First-principles data

compound	space group	system	theory	ionization energy [eV]
trigonal GaAlNP(11-20) surface	P3m1, trigonal	7.0 Å film	hybrid DFT (HSE06)	5.85